Simulation summary

Ru(PF₃)₄ on CsCl-type RuSi(110) terminated by both Ru and Si was studied in rev-vdW-DF2, where its adsorbate net charge from Bader charge analysis equals -0.54 e, its ΔΦ (after minus before adsorption) at one adsorbate per 1.7 nm² equals 0.42 eV and its ω_max of the adsorbate (harmonic) equals 871 cm⁻¹. Within rev-vdW-DF2, Ru* on Ru(0001) in the presence of 5.9 preadsorbed P* per nm² (lateral cell area: 1.02 nm²) (remark: this method missed its lab check on clean surfaces; the surface itself rearranges) is found to have a formation energy, Ru(s) reference of 0.40 eV and an E_ads − E_ads(clean surface), positive if weaker of -0.94 eV. cubic rocksalt (B1) Al₀.₈₃Sc₀.₁₇N with 2.08% gadolinium substitution on the cation sublattice (zero external stress, random alloy modelled by one Al₃₉Sc₈GdN₄₈ SQS) was studied in r²SCAN+rVV10, where its cell volume per cation equals 17.94 Å³. Within r²SCAN on HSE06 geometries, the Mg–vacancy complex (Mg_{Ga}–Vac_{Ga}) in gallium nitride (GaN) (charge -1, spin 3/2, about C1 symmetry, nucleus: N with 3 Ga at 1.93 Å, 3.51 Å from the atom with the most spin) (remark: in a test radical the isotropic part was over 25% off the all-electron value) is found to have an a_iso(¹⁴N) of 19.0 MHz and a nitrogen-14 anisotropic hyperfine parameter (A∥ − a)/2 of 11.5 MHz. Within r2SCAN, an N atom (bonded to 4 Ti at 1.85 to 2.43 Å; 2.2 Å from the defect's centre; 0.4 Å into the electrode from the electrode's outer plane that the polarization points towards) at interstitial O (2.6 Å into the electrode from the electrode's outer plane that the polarization points towards) in a stack of TiN(111)–orthorhombic Hf₀.₅Zr₀.₅O₂–TiN(111) sandwich structure with its oxygen content raised by 5.6 atoms/nm² (remark: one small model of the interface; the oxide has a head-to-head domain wall) is found to have a ground-state net Bader charge on the nitrogen atom of -1.54 e. gaseous Ta(SiH3)F4 (name: tetrafluoro(silyl)tantalum) was studied in ωB97X-D3(BJ), where its stockholder (Hirshfeld) charge on Ta equals 0.83 e, its Hirshfeld partial charge on the silyl ligand equals 0.00 e, its least positive Hirshfeld charge at a single F center equals -0.22 e and its most positive fluorine Hirshfeld atomic charge equals -0.20 e. Within CCSD(T)//ωB97X-D3(BJ), the gas-phase electron-impact dissociative ionization e + CH₂ClBr → CHClBr⁺ + H + 2e is found to have an E_th (thermochemical, 0 K) of 12.27 eV. dissociative electron capture by gaseous CHFBr₂ to give CHFBr⁻ and atomic bromine was studied in B2GP-PLYP-D3(BJ)//ωB97X-D3(BJ) (remark: not checked against measurements), where its E_th (thermochemical, 0 K) equals 1.41 eV. The reaction B-O + HF → B-F + H-O of one molecule with one B-O bond in B-doped silica glass with B/Si = 4/15 (simulated as Si₃₀B₈O₇₂) (at one 1.37 Å bond picked for a low transition state, with the attacked B bonded to 3 O, and the leaving O to 1 B and 1 Si at an angle of 125° to the bond, at the transition state) was studied in r²SCAN+rVV10 (remark: the glass is a bond-switching model; the attacked bond doesn't fully break), where its wavenumber of the imaginary mode with the remaining glass immobilised equals 908 cm⁻¹, its B(attacked)–O(leaving) distance equals 1.52 angstrom, its r(B_attacked–F_molecule) equals 1.66 angstrom, its separation between the incoming molecule's F and the transferred H equals 1.15 angstrom and its interatomic distance between the departing O and the migrating H equals 1.23 angstrom. an excess Li atom in non-crystalline GeO₂ (Fermi level in the centre of the gap) was studied in DD-PBE0 on r²SCAN geometries (remark: not checked against measurements; a learned potential made the glass), where its preferred charge state equals 1 e. Within RPBE-D3//r²SCAN+rVV10, clean alpha-phase Al₂O₃(0001) substrate after SiCl₂ adsorption (coverage 0.73 per nm², reacted: split into Si (on O) and 2 × Cl (on Al), 2 Si-Cl bonds opened) (remark: not checked against measurements) is found to have an E_ads for reactive adsorption from the gas phase (negative if exothermic) of -3.81 eV. a-InGaZnO (In:Ga:Zn = 1:4:1) with one O atom replaced by N (mean over 6 sites with 3 Ga around the replaced O) was studied in HSE06 (remark: a learned potential made the glass; not checked against measurements, and a related check on crystals missed; the RPA puts such levels lower in energy), where its charge-state transition level (+/-) under the CBM equals 1.09 eV. solid Ga(CH2tBu)(acac)(Me) (CH2tBu has SMILES CC(C)(C)[CH2-]) (hypothetical P21/c molecular crystal with 4 formula units in the primitive cell, packing taken from the In analog) was studied in r²SCAN+rVV10//rev-vdW-DF2 (remark: the same calculation in rev-vdW-DF2 missed its lab check on differences between like compounds), where its magnitude of the static lattice energy (vibrations neglected) equals 93.7 kJ mol⁻¹ and its Δ_subH at 298 K (approximated by static Δ_subE − 2RT) equals 88.7 kJ mol⁻¹. the Ca–Cs pair (neutral atoms, isolated) (lowest state found, referenced to the free atoms) was studied in scalar-relativistic MP2 (remark: not checked against measurements), where its E_int at R = 0.9 Å equals 284.5 eV, its E_int at R = 1 Å equals 198.5 eV, its E_int at R = 1.1 Å equals 137.9 eV, its E_int at R = 1.2 Å equals 97.02 eV, its E_int at R = 1.3 Å equals 70.16 eV and its E_int at R = 1.4 Å equals 51.47 eV. Within r²SCAN ΔSCF, an O atom (of a hydroxyl; neighbours Ga at 2.01 Å (which has 4 O), Zn at 2.07 Å (4 O), In at 2.27 Å (5 O); H at 1.013 Å; 1.01 Å from the defect) at interstitial H (charge +1; as a hydroxyl; nearest metals Ga at 2.4 Å, In at 2.6 Å, In at 2.6 Å, Zn at 2.7 Å and Zn at 2.9 Å) in amorphous InGaZnO_x (In/Ga/Zn molar ratio 1/3/6) (remark: a learned potential made the glass; without the cell's charged background, about 0.2 eV higher per unit of positive charge) is found to have a ΔBE(O 1s) relative to the O mean in the defect-free film of 1.49 eV. Within r²SCAN on r²SCAN+rVV10 geometries, Mg_Ti at the 180° (100) domain wall in tetragonal PbTiO₃ (a and b constrained to SrTiO₃ substrate values, total defect charge q = -2, defect at x, y, z = (0.5, 0.5, 0.5) in the non-polar parent phase cell, one per 65 Å² of wall area, no bowing or kinks during wall motion) (remark: not checked against measurements; uncorrected for its images' field, which can attract the wall) is found to have a domain-wall step barrier through the defect, easier direction of 0.182 eV, an E_a for the wall step through the defect, harder direction of 0.182 eV, a highest overall energy barrier for domain-wall motion past the defect in the easier direction of 0.522 eV and an overall energy barrier for the domain wall to pass the defect, harder direction of 0.522 eV. the Ge-H cleavage reaction between the HF₂⁻ anion and SiGe in aqueous media (cluster model: GeH₂(SiH₃)-H) (3 additional explicit water molecules, 1 M etchant, direct pathway without adduct formation) was studied in LC-ωPBE-D3(BJ)/SMD//B3LYP-D4 (remark: this method missed its lab check), where its complexation free energy at 25 °C (reactant complex minus separated reactants) equals 28.7 kJ mol⁻¹, its relative Gibbs free energy of the TS for Ge–F formation, Ge–H cleavage and H transfer at 25 °C (separated reactants = 0) equals 136.1 kJ mol⁻¹ and its G_rel of the product complex (25 °C, reference: infinitely separated reactants) equals 27.3 kJ mol⁻¹. Ru migration by the vacancy mechanism in Ti5Si3 (P63/mcm) (on Ti's site, paired with a vacancy of Ti) was studied in optB86b-vdW on r²SCAN geometries (remark: not checked against measurements), where its E_b(solute–vacancy), with E_b > 0 for attraction equals 0.13 eV. Within r2SCAN, an O atom (bonded to 3 In and 1 Ga at 1.88 to 2.34 Å) in amorphous In-Ga oxide (In:Ga = 3:1) (defect-free, quenched sample 4) (remark: such values missed their lab check; a learned potential made the glass) is found to have a nuclear quadrupole coupling constant C_Q of ¹⁷O of -3.00 MHz and an asymmetry parameter η of the electric field gradient tensor of 0.60. An O atom (neighbours In at 2.16 Å (which has 5 O), In at 2.20 Å (5 O), In at 2.22 Å (5 O), In at 2.28 Å (6 O); 2.6 Å from the defect) at an O vacancy (charge +2; the missing O was bonded to 3 In; nearest metals In at 2.2 Å, In at 2.6 Å, In at 2.7 Å, In at 3.4 Å and In at 3.7 Å) in a-In₂O₃ was studied in LAK on r²SCAN geometries (remark: such values missed their lab check; a learned potential made the glass; includes a lasting rearrangement of the glass; the sign means little, as η is near 1), where its nuclear quadrupole coupling constant C_Q of ¹⁷O equals -2.57 MHz and its asymmetry parameter η of the electric field gradient tensor equals 0.93. Within r²SCAN ΔSCF on r²SCAN+rVV10 geometries, a Co atom (bonded to 5 C and Co, and to 2 Al and Ru of the surface) of intact adsorbed dicobalt hexacarbonyl tert-butylacetylene on bare, unpassivated (110) RuAl (surface coverage 1.00 nm⁻²) (remark: its lab check passed, but had no case like this; its calibration, in a metal, may not carry over; at best metastable, as a reacted form is lower; less sure for a transition metal in a compound) is found to have a Co 2p3/2 binding energy (referenced to the Fermi level, calibrated to one measured line) of 779.09 eV. Within PBEsol (partly with r²SCAN force constants) + T-matrix and Boltzmann transport, B on P's site in zinc-blende GaP (F-43m) (charge -2, no free-carrier scattering) (remark: the same calculation in r2SCAN missed its lab check on dopants that give free carriers; the defect's scattering is probably a little low) is found to have a lattice heat conductivity for 1 × 10¹⁷ defects per cubic centimetre at 300 K of 96.9 W/mK, a lattice component of the thermal conductivity at 300 K with 1 × 10¹⁸ defects per cm³ of 96.5 W/mK, a phononic thermal conductivity at 300 K with 1 × 10¹⁹ defects per cubic centimetre of 93.1 W/mK, a lattice thermal conductivity at 300 K for a defect concentration of 1 × 10²⁰ cm⁻³ of 73.2 W/mK and a 300 K lattice thermal conductivity at a defect density of 1E21 cm-3 of 38.1 W/mK. An N atom (bonded to H, N and C) of gaseous methylhydrazine (MeNHNH2) (free gas-phase molecule) was studied in HSE06 ΔSCF on r²SCAN+rVV10 geometries, where its N 1s core ionization energy (vacuum-level reference, calibrated using one measured peak) equals 405.75 eV and its N 1s BE shift from N with 3 bonded H neighbors in NH₃ vapor equals 0.23 eV. homolytic cleavage of the Mo–Cl bond in gaseous MoCl was studied in ωB97M-V//ωB97X-D3(BJ) (remark: not checked against measurements), where its energy required to break the bond at T = 0 K equals 3.85 eV. The Mg–O complex (Mg_{Zn}–Oᵢ) in IGZO (InGaZnO₄) (P2/m, No. 10) (Ga and Zn ordered in rows, charge +1, spin 1/2, about Cs symmetry, nucleus: O with 1 O at 1.33 Å, 1 Mg at 2.12 Å and 1 In at 2.23 Å, part of the defect and with the most spin, mean of 2 alike) was studied in DD-PBE0 on HSE06 geometries (remark: the sign means little, as η is near 1), where its ¹⁷O NQCC equals 14.2 MHz. GaMe3 adsorbed on hydroxylated β-Ga2O3(010), with 5.8 terminal OH and 5.8 bridging OH per nm² (adsorbed without dissociation, 0.73/nm²) was studied in r²SCAN+rVV10, where its length of the shortest adsorbate-to-surface Ga-O bond equals 2.12 angstrom and its largest Δr(Ga–C) upon adsorption equals 0.032 angstrom. Within optB86b-vdW, the InSe/InSe bilayer at 0° twist with its top layer translated halfway from AbbA BccB to AbbA CaaC registry (+2% equibiaxial strain, bottom-up stacking notation, uppercase anions) (remark: not checked against measurements; sensitive to the choice of valence shells) is found to have a stacking energy relative to AbbA BccB of 23.12 meV per unit cell and a vertical separation between the closest atomic planes of neighboring layers of 3.124 angstrom. Within PBE0-D3(BJ)//ωB97X-D3(BJ), gaseous (CH2SiH3)2 (name: 1,4-disilabutane) is found to have a VIE of 9.88 eV and an adiabatic ionization energy (AIE) of 8.95 eV. the dissociation of adsorbed CCCHCO into adsorbed CCHCC and O on Cu(111) was studied in harmonic transition-state theory on RPBE//rev-vdW-DF2, where its base-10 logarithm of the forward reaction rate constant in s⁻¹ at 200 °C equals -8.5, its base-10 logarithm of the forward reaction rate constant in s⁻¹ at 300 °C equals -4.9, its base-10 logarithm of the forward reaction rate constant in s⁻¹ at 400 °C equals -2.3 and its common logarithm of the rate constant of the back reaction in s⁻¹ per site, at 300 °C and unit coverages equals 6.3. Within r²SCAN-D4//ωB97X-D3(BJ), F⁻ formation via the gas-phase ion-pair process CoF + e → F⁻ + Co⁺ + e (remark: not checked against measurements; a ground state's spin is unsure) is found to have an E_th (thermochemical, 0 K) of 9.39 eV. titanium tin carbide MAX phase (P6₃/mmc, No. 194) (after r2SCAN structural relaxation) was studied in PBEsol, where its average carrier speed at the Fermi level equals 5.36 ×10⁵ m/s. The reaction CH3Cl(g) → CH3* + Cl* (dissociative adsorption) at two neighbouring top atoms (bare Si and bare Si) on otherwise H-covered 4H-SiC(0001) (0.98 nm² cell) was studied in r²SCAN+rVV10 (remark: not checked against measurements; its electronic state is in doubt), where its precursor-state adsorption energy before reaction (negative = bound) equals -0.30 eV and its reaction energy relative to the separated reactants equals -4.91 eV.